Calculated properties

Q: What does CHGNet 0.3.0 (machine-learned potential) give for the CrGeO4(110) surface (I4_1md, no. 109) (8.8 Å thick film)?
A: The surface energy γ is 0.69 J/m².

Q: What does MEAM (force field) give for the (100) face of Ti-V compound TiV5 (Cmmm, no. 65) (8.6 Å thick film)?
A: The surface energy γ is 2.19 J/m².

Q: What does PBEsol+U give for the (010) face of magnesium zinc telluride (MgZnTe2) (Pna2_1, no. 33) (13.3 Å thick film) (remark: doubtful: it includes the strain energy of another functional's geometry)?
A: The surface energy γ is 0.31 J/m².

Q: What does r²SCAN give for the (001) surface of V3SiC (Pnma) (11.1 Å film)?
A: The surface energy γ is 2.86 J/m².

Q: What does PBEsol give for the (101) face of lanthanum tantalum nitride (La3Ta2N6) (I4/mmm, no. 139) (7.9 Å thick film)?
A: The surface energy γ is 1.35 J/m².

Q: What does LDA give for the Cs3H2F(001) surface (Immm, no. 71) (13.0 Å thick film) (remark: doubtful: it includes the strain energy of another functional's geometry)?
A: The surface energy γ is 0.26 J/m².

Task: estimate the SevenNet-l3i5 (machine-learned potential) result for the (010) face of Pt-Cu compound Pt2Cu (Cmcm, no. 63) (11.5 Å thick film).
Answer: surface energy γ 1.52 J/m²

Q: What does LDA give for the (0001) face of Ir-Al compound IrAl3 (P6_3/mmc, no. 194) (7.7 Å thick film)?
A: The surface energy γ is 1.63 J/m².

Task: estimate the HSE06 result for the (11-20) surface of BaCaS2 (P63/mmc) (4.2 Å film).
Answer: surface energy γ 0.53 J/m²

Q: What does HSE06 give for the (101) face of Ca-Cu-Zn compound CaCu4Zn4 (I4/m, no. 87) (11.4 Å thick film) (remark: doubtful: it includes the strain energy of another functional's geometry)?
A: The surface energy γ is 1.09 J/m².

Q: What does PBEsol give for the (10-10) face of Sc-Ru-Ir-Al compound Sc3Ru2IrAl3 (P-62m, no. 189) (11.7 Å thick film)?
A: The surface energy γ is 1.74 J/m².

Task: estimate the PET-OMat-S+D3(BJ) (machine-learned potential) result for the Al2GaB2As5(11-20) surface (R3m, no. 160) (7.5 Å thick film).
Answer: surface energy γ 0.76 J/m²

Task: estimate the r²SCAN result for the (11-20) face of molybdenum carbide (Mo4C3) (R3m, no. 160) (4.5 Å thick film).
Answer: surface energy γ 2.66 J/m²

Q: What does PBEsol give for the (11-20) face of In-Sn compound InSn (P-6m2, no. 187) (14.6 Å thick film) (remark: doubtful: the cells may differ in a second way, such as a distortion that only some of them made, so their differences needn't come from the stated change)?
A: The surface energy γ is 0.53 J/m².

Task: estimate the PET-MAD-S 1.6 (machine-learned potential) result for the stannite CdCu2SiTe4(100) surface (I-42m, no. 121) (15.2 Å thick film).
Answer: surface energy γ 0.63 J/m²

Q: What does r2SCAN+SOC give for the (100) face of Ru-Ga-Al compound Ru3Ga2Al (Cmmm, no. 65) (6.3 Å thick film) (remark: doubtful: it includes the strain energy of another functional's geometry)?
A: The surface energy γ is 2.05 J/m².

Q: What does LDA give for the (110) face of cobalt aluminum silicide (Co3AlSi5) (C2/c, no. 15) (9.7 Å thick film) (remark: doubtful: it includes the strain energy of another functional's geometry)?
A: The surface energy γ is 2.41 J/m².

Task: estimate the r²SCAN result for the (001) surface of Ti3Nb2 (I4/mmm) (14.5 Å film).
Answer: surface energy γ 1.73 J/m²

Task: estimate the r²SCAN result for the (010) surface of Sn3Si6C (Imm2) (3.9 Å film).
Answer: surface energy γ 0.85 J/m²

Task: estimate the r²SCAN result for the (101) face of Y-Ru-Ni compound Y5Ru4Ni (P4/mmm, no. 123) (9.9 Å thick film).
Answer: surface energy γ 1.98 J/m²

Q: What does PBEsol give for the (100) face of Sr-Zn-Sn compound SrZn2Sn2 (P2_1/m, no. 11) (18.7 Å thick film)?
A: The surface energy γ is 0.67 J/m².

Q: What does GAM give for the (100) face of sodium thallium bromide (Na2Tl3Br5) (C2/m, no. 12) (12.7 Å thick film) (remark: doubtful: it includes the strain energy of another functional's geometry)?
A: The surface energy γ is 0.19 J/m².

Task: estimate the LDA result for the (100) face of Y-Pd-Au compound Y2Pd2Au (P4/mbm, no. 127) (3.7 Å thick film) (remark: doubtful: it includes the strain energy of another functional's geometry).
Answer: surface energy γ 1.57 J/m²

Task: estimate the PBEsol result for the Cs3BP2(110) surface (C2/c, no. 15) (6.6 Å thick film).
Answer: surface energy γ 0.19 J/m²

Q: What does r²SCAN give for the (10-10) face of hafnium iridium gallium germanide (Hf3Ir3GaGe2) (P-62m, no. 189) (16.9 Å thick film)?
A: The surface energy γ is 2.58 J/m².

Q: What does r²SCAN give for the Ga4BP5(11-20) surface (R3m, no. 160) (7.4 Å thick film)?
A: The surface energy γ is 0.75 J/m².

Q: What does r2SCAN-L give for the (001) surface of ScMn4P2 (P42/mnm) (9.1 Å film) (remark: doubtful: it includes the strain energy of another functional's geometry)?
A: The surface energy γ is 2.62 J/m².

Q: What does r2SCAN+SOC give for the orthorhombic perovskite ZnGeO3(100) surface (5.1 Å thick film) (remark: doubtful: it includes the strain energy of another functional's geometry)?
A: The surface energy γ is 1.11 J/m².

Task: estimate the vdW-DF2 result for the (11-20) face of Pd-Ni compound PdNi3 (R-3m, no. 166) (7.7 Å thick film) (remark: doubtful: it includes the strain energy of another functional's geometry).
Answer: surface energy γ 1.23 J/m²

Q: What does HSE06 give for the (10-11) face of Mg-Zr compound MgZr2 (C2/m, no. 12) (8.2 Å thick film) (remark: doubtful: it includes the strain energy of another functional's geometry)?
A: The surface energy γ is 1.56 J/m².

Q: What does HSE06 give for the (100) face of Fe-Pt compound Fe2Pt3 (Fdd2, no. 43) (6.9 Å thick film) (remark: doubtful: it includes the strain energy of another functional's geometry)?
A: The surface energy γ is 1.53 J/m².

Task: estimate the r²SCAN result for the (101) face of Hf-Ti-Zn compound Hf4TiZn5 (P4/mmm, no. 123) (9.5 Å thick film).
Answer: surface energy γ 2.19 J/m²